DFT results

[r2SCAN+rVV10//rev-vdW-DF2] CH₃C(CH)NC(CH₃)N* dissociation into CH₃C(CH)N* and CH₃CN* on the Al/Ni-terminated NiAl(110) surface (remark: not checked against measurements): reaction energy E_rxn, non-interacting separate adsorbates = 0.19 eV
[r2SCAN+rVV10] hydroxylated α-cristobalite SiO₂(101) with 4.9 single silanols per nm², reaction O-Hf(NEt2)3* → O-Hf(NHEt)(NEt2)2* + CH2=CH2 (alkene elimination; following O-H* + Hf(NEt2)4 → O-Hf(NEt2)3* + HNEt2; the grafted Hf is bonded to one O and one OH of the surface), 1.63 nm² surface cell (remark: not checked against measurements): ΔE to the non-interacting products (reaction energy) = 1.25 eV, ΔEr at the best site identified, products at infinite separation = 0.86 eV, ΔEr to the adsorbed product state, prior to desorption = 0.86 eV, E_des (product) = 0.39 eV
[rev-vdW-DF2//r2SCAN+rVV10] δ-ZnCl2(100), ligand transfer Cl* + H(Me2amd) → Me2amd* + HCl (Me2amd = N,N'-dimethylacetamidinate), which hands Me2amd to a top Zn atom (originally bonded to 4 Cl), 1.82 nm² cell (remark: not checked against measurements; other bonds change too; the product has a lower form): net reaction energy including product desorption, relative to the separated reactants = 1.49 eV
[optB88-vdW//r2SCAN+rVV10] amorphous HfO₂ with 6.7 OH/nm², reaction O-H* + Ru(EtCp)2 → O-Ru(EtCp)* + EtCpH (Ru(EtCp)2 = bis(ethylcyclopentadienyl)ruthenium) at a full inhibitor layer of (dimethylamino)trimethylsilane (bound by SiMe3(NMe2) + H* → SiC3H9* + C2H7N; 2.5 per nm²), 1.19 nm² supercell (remark: not checked against measurements; one patch of a glass that a learned potential made): energy of the separated products relative to the separated reactants = 1.30 eV
[rev-vdW-DF2] the reaction CH3C(O)CHCHCHC* + O* → CH2C(O)CHCHCHC* + OH* on Rh(211) (remark: not checked against measurements): reaction energy E_rxn, non-interacting separate adsorbates = -0.09 eV
[rev-vdW-DF2] the reaction SiH2OC(CH3)(CHC(CH3)(O))* → SiHOC(CH3)(CHC(CH3)(O))* + H* on Cu(111) (remark: not checked against measurements): reaction energy E_rxn, non-interacting separate adsorbates = 0.07 eV
[RPBE//r2SCAN+rVV10] (100) silicon with a 2×1 dimer reconstruction and every dimer atom singly F-terminated, etch step (*Si)2(*SiF)CF + F2(g) → (*Si)2CF2 + *SiF2 (F2 breaking the C-Si dimer bond; C in place of the reacting Si atom), 1.18 nm² surface cell (remark: not checked against measurements): ΔE_rxn from isolated reactants to product = -6.07 eV
[rev-vdW-DF2] reaction Si2H6* → 2 SiH3* on Si-terminated tetragonal MoSi2(112) precovered with 16.9 Si per nm², surface cell area 1.24 nm² (remark: not checked against measurements; the surface itself rearranges; the layer rearranges into a lower form than its reference; the layer has a lower arrangement that the search missed): reaction energy E_rxn, non-interacting separate adsorbates = -1.45 eV
[r2SCAN+rVV10] bare C54-TiSi2(001), reaction Ru(acac)2(CO)2 → Ru(acac)(CO)2* + acac* (with further changes of bonds; Ru(acac)2(CO)2 = bis(acetylacetonato)dicarbonylruthenium), 1.57 nm² cell (remark: not checked against measurements; other bonds change too; the slab has a lower form): reaction energy before product desorption, relative to the separated reactants = -4.38 eV
[optB88-vdW//rev-vdW-DF2] loss of one N atom from adsorbed (CH₃)₃CN to the surface, forming CH₃C(CH₃)CH₃* and N*, on Si-terminated WSi₂(112) in the tetragonal phase (remark: not checked against measurements): reaction energy E_rxn, non-interacting separate adsorbates = -0.72 eV
[rev-vdW-DF2] reaction MoCp2Cl* + Al(CH3)3Cl* → Mo(CH3)Cp2Cl* + Al(CH3)2Cl* on Mo(110) (remark: this method puts whole depositions too far uphill; a pose with a barely broken bond is lower): reaction energy E_rxn, non-interacting separate adsorbates = -0.92 eV
[rev-vdW-DF2] N(CH₃)₂* dissociation to CH₃NCH₂* + H* at the (0001) surface of ruthenium (remark: not checked against measurements): reaction energy E_rxn, non-interacting separate adsorbates = -0.37 eV
[RPBE//rev-vdW-DF2] Al(CH₃)₃Cl* dissociation into Al(CH₃)₂Cl* and CH₃* on the Al/Co-terminated CoAl(110) surface (remark: this method puts whole depositions too far uphill): reaction energy E_rxn, non-interacting separate adsorbates = -0.81 eV
[rev-vdW-DF2] elementary step CCHCC* + * → CHC* + C2* on Ir(211) (remark: not checked against measurements): reaction energy E_rxn, non-interacting separate adsorbates = -0.91 eV
[optB88-vdW//r2SCAN+rVV10] amorphous Ta₂O₅ with 4.7 OH/nm², reaction O-H* + Hf(NMe2)4 → O-Hf(NMe2)3* + HNMe2 (Hf(NMe2)4 = tetrakis(dimethylamido)hafnium) at a full inhibitor layer of bis(dimethylamino)dimethylsilane (bound by SiMe2(NMe2)2 + H* → SiC4H12N* + C2H7N; 3.1 per nm²), less one molecule per cell,, 1.27 nm² supercell (remark: not checked against measurements; one patch of a glass that a learned potential made; the slab has a lower form): reaction energy before product desorption, relative to the separated reactants = -1.61 eV, energy of the separated products relative to the separated reactants = -1.38 eV
[r2SCAN+rVV10//rev-vdW-DF2] reaction Sc(Me-amd)Cp2* + H* → ScCp2* + HMe-amd* on Al/Sc-terminated Al3Sc(111), HMe-amd: N,N'-dimethylacetamidine, Me-amd: N,N'-dimethylacetamidinate (remark: this method puts whole depositions too far uphill): reaction energy E_rxn, non-interacting separate adsorbates = 0.06 eV